Hf₃Nb₃C₄ (No. 156) by MACE-MPA-0 (machine-learned potential) => min. optical phonon freq. at Γ (imag. as negative) -54.42 1/cm
HfTa₂N₃ (No. 164) by MACE-MPA-0 (machine-learned potential) => min. optical phonon freq. at Γ (imag. as negative) 53.12 1/cm
C15 ZrZn2 (Fd-3m), at 7.5 GPa by optB88-vdW => min. optical phonon freq. at Γ (imag. as negative) 112.2 1/cm
ordered Pd₂Ge₀.₅Si₀.₅ (No. 174) by MACE-MPA-0 (machine-learned potential) => min. optical phonon freq. at Γ (imag. as negative) 38.54 1/cm
YSc₃AlN₅ (No. 8) by PET-OMAD-S (machine-learned potential) => min. optical phonon freq. at Γ (imag. as negative) 137.8 1/cm
anti-Ruddlesden–Popper Ca₄As₂O (No. 139), +2% [001] uniaxial strain, lateral dimensions fixed by PBEsol => min. optical phonon freq. at Γ (imag. as negative) 48.31 1/cm
orthorhombic silicon(IV) selenide, -1.5% equibiaxial strain in (001) by PBEsol+D3 (remark: doubtful: it relaxed to a cell whose proportions differ from the given one's by over 8%) => min. optical phonon freq. at Γ (imag. as negative) 72.77 1/cm
hexagonal cadmium monosulfide by PBE => min. optical phonon freq. at Γ (imag. as negative) 43.66 1/cm